DFT-r2SCAN predicts that RuCo4Cu9 [P-6m2] has a density of states N(E) averaged over approximately E_F ± 0.4 eV of 0.589 states/eV per atom, a spin polarization near the Fermi level of -32.94 % and a largest single-site spin moment (m_max) of 1.965 μB.

DFT-r2SCAN predicts that a neutral Mg-on-Rh antisite (site 4 of 4) in Mg3LaRh8 [Cm] (36-atom cell, from the pure elements) has an E_f of -0.25 eV.

DFT-r2SCAN gives a thin film exposing the (11-20) face of PtKF6 (thickness ≈ 7 Å, Cl substituted for the outermost F) a WF of 7.25 eV.

rev-vdW-DF2 predicts that GeS [Amm2] has a density of states N(E) averaged over approximately E_F ± 0.4 eV of 0.078 states/eV per atom.

DFT-HSE06 gives the (100) surface of TiCuGeSi [P4/nmm] (9.0 Å film) a density of states N(E) averaged over approximately E_F ± 0.2 eV of 0.478 states/eV per atom.

MS2 gives the rocksalt NaCl(001) surface [Fm-3m] (film thickness 11.2 Å) a surface energy per unit area of 0.20 J/m². In experiments on it, the surface energy is 0.3 J/m² ((001) face, extrapolated to 0 K, cleavage or contact angle).

AM05 predicts that a Cd-on-Al substitution in AlCu2CaS4 [I-42m] (site fraction 1/4) (remark: doubtful: it includes the strain energy of another functional's geometry) has a substitutional energy of 2.24 eV.

r2SCAN+SOC predicts that neutral Cu on the In site (10-fold site) in In8Cu4Ca [C2/m] (26-atom supercell, elemental reference states) (remark: doubtful: it includes the strain energy of another functional's geometry) has an E_f of -0.36 eV.

DFT-r2SCAN predicts that TaGe2 [P3212] has a unit cell dimension a of 4.971 Å and a c of 6.742 Å.

DFT-PBEsol predicts that GaAu [Pnma] has a density of states N(E) averaged over approximately E_F ± 0.4 eV of 0.265 states/eV per atom.

DFT-r2SCAN gives a Cd-on-Zn substitution in ZnPd4Y2Si3 [P-4m2] (site fraction 1/4) a density of states N(E) averaged over approximately E_F ± 0.4 eV of 0.509 states/eV per atom.

DFT-r2SCAN gives a neutral Cr-site vacancy in Cr3Ta4 [P6/mmm] (28-atom supercell, Cr-rich conditions) an E_f of 3.51 eV.

DFT-r2SCAN predicts that neutral Pt on the Mo site in PtIr3Mo2W2 [Pmm2] (32-atom supercell, elemental reference states) has an E_f of 0.42 eV.

r2SCAN+rVV10 gives SrPd3P [Pm] a density of states N(E) averaged over approximately E_F ± 0.4 eV of 0.371 states/eV per atom.

DFT-HSE06 gives the MnLaSbO6(11-20) surface [P312] (film thickness 5.1 Å) a largest single-site spin moment (m_max) of 2.529 μB.

r2SCAN+D3(BJ) gives the Zn2Hg2SeTe3(11-20) surface [P3m1] (film thickness 4.4 Å) a computed minimum direct band gap of 2.268 eV.

DFT-r2SCAN gives Mn substituting for Ga (next to 4 N) in Ga3N2As [P63mc] (1 in 24) a unit cell dimension a of 3.433 Å, a c of 17.27 Å, a ⟨d⟩ from the doped site to its 4 NNs of 2.137 Å and a relative change in mean atomic volume of -0.083 %.

optB88-vdW predicts that the (001) surface of HfGe [Fm-3m] (16.1 Å film) has a density of states N(E) averaged over approximately E_F ± 0.2 eV of 0.193 states/eV per atom.

DFT-r2SCAN gives a W-on-Cu substitution in CuO [P42/mmc] (site fraction 1/16) a substitutional energy of -0.44 eV.

r2SCAN+rVV10 predicts that the AuNi(001) surface [P4/nmm] (film thickness 20.8 Å) (remark: doubtful) has a surface energy per unit area of 1.32 J/m².

optB88-vdW gives a two-dimensional crystal of PtNbS2Se2 [Pm] (1 ML) (remark: doubtful) a WF of 5.13 eV.

r2SCAN+rVV10 predicts that Al7Ag2La3 [R-3m] has a density of states N(E) averaged over approximately E_F ± 0.4 eV of 0.376 states/eV per atom.

rVV10 gives a neutral Mo-site vacancy (site 3 of 3) in Mo3TaS7Te [P3m1] (cell size N_atoms = 36) (remark: doubtful: the average over energy may be far from the value at the Fermi level itself, and can even change the other way) a density of states N(E) averaged over approximately E_F ± 0.4 eV of 0.423 states/eV per atom.

HSEsol gives Al4Pt3Pd3Ca2 [Cmmm] (remark: doubtful: the cell and its end members may not have kept one structure) a CaPt3Al2–CaPd3Al2 mixing energy (P6/mmm endmembers as reference) of -11.64 meV/atom.

r2SCAN+SOC gives neutral Ge on the Rh site (site 2 of 3) in Rh4MgSr2Ge3 [P-4m2] (cell size N_atoms = 30) a density of states N(E) averaged over approximately E_F ± 0.4 eV of 0.441 states/eV per atom.

r2SCAN+D3(BJ) gives a neutral Ga-site vacancy (site 1 of 2) in GaIn3Te2Se2 [P3m1] (cell size N_atoms = 48) (remark: doubtful: the moment doesn't fit the electron count, so bands are partly filled on this k-mesh) a cell spin magnetic moment of 0.556 μB and a largest single-site spin moment (m_max) of 0.055 μB.

MACE-MPA-0 (machine-learned potential) gives Co3Zn2Ge2 [R-3m] a shear modulus (VRH average) of 64.59 GPa, a Hill Young's modulus E_H of 170.9 GPa, an elastic tensor component C11 of 265.6 GPa, an elastic tensor component C12 of 141.0 GPa, an elastic tensor component C13 of 102.5 GPa and an elastic tensor component C33 of 233.7 GPa.

DFT (LDA) predicts that the InSeO3F(100) surface [P-1] (film thickness 8.2 Å) has a computed band gap of 3.06 eV.

mBEEF predicts that a Cd-on-Mg substitution (next to 4 Ir, 4 Mg and 3 Si) in ZnIr2Mg3Si2 [P3m1] (site fraction 1/12) has a density of states N(E) averaged over approximately E_F ± 0.4 eV of 0.241 states/eV per atom.

DFT-PBEsol gives the Cu6Ni(001) surface [C2/m] (film thickness 22.5 Å) an average nearest-neighbor distance of 2.479 Å, a distance between the top and bottom atomic planes of the slab of 21.23 Å and a smallest interatomic separation of 2.447 Å.

DFT-PBEsol gives LaPtCu4 [F-43m] a density of states N(E) averaged over approximately E_F ± 0.4 eV of 0.450 states/eV per atom.

DFT-PBEsol predicts that the Co5Fe(110) surface [P4/mmm] (film thickness 5.2 Å) has a WF of 4.80 eV.